Simulation summary

When TaSi₇C₈ (R3m, no. 160) is calculated with PET-MAD-S 1.6 (machine-learned potential) (remark: without LO-TO splitting), the top zone-centre optical mode is 892 cm^-1.